crystal, symmetry, system, theory, remark, result
hexagonal vanadium selenide VSe, #194, under biaxial strain of -1.2% in the (10-10) plane, r2SCAN meta-GGA, not the ground state, electronic density of states near the Fermi level (within about 0.2 eV) 0.128 states/eV per atom; spin polarization ratio near the Fermi energy 24.57 %; maximum site-projected spin moment 2.696 Bohr magnetons; mean in-plane normal stress in the tension-positive convention -1.735 GPa
monoclinic Ni3Cu2Co2 intermetallic, #12, -, MS1, -, electronic density of states near the Fermi level (within about 0.2 eV) 0.587 states/eV per atom; spin polarization ratio near the Fermi energy -44.89 %; maximum site-projected spin moment 1.926 Bohr magnetons
tetragonal calcium niobium oxide Ca2NbO4, #139, -, HSE06 hybrid DFT, -, electronic density of states near the Fermi level (within about 0.2 eV) 0.270 states/eV per atom
WC-type NbN, #187, under +0.75% shear between [1-100] and [0001], MS2, -, electronic density of states near the Fermi level (within about 0.2 eV) 0.092 states/eV per atom
Mg2PdCu3, R-3m, on the lattice of Mg2NiCu3, TASK, -, electronic density of states near the Fermi level (within about 0.2 eV) 0.287 states/eV per atom
orthorhombic potassium uranium sulfide KU2S6, #71, -, MS-B86bl, -, electronic density of states near the Fermi level (within about 0.2 eV) 1.125 states/eV per atom; spin polarization ratio near the Fermi energy 90.53 %; maximum site-projected spin moment 1.788 Bohr magnetons
orthorhombic silver gold tin antimonide Ag5Au2SnSb, #44, fixed In5Au2SnSb cell, DFT (PBEsol), -, electronic density of states near the Fermi level (within about 0.2 eV) 0.394 states/eV per atom
tetragonal NiPt6In intermetallic, #123, "+2% (100) biaxial strain, out-of-plane dimension fixed", MGGAC, -, electronic density of states near the Fermi level (within about 0.2 eV) 1.266 states/eV per atom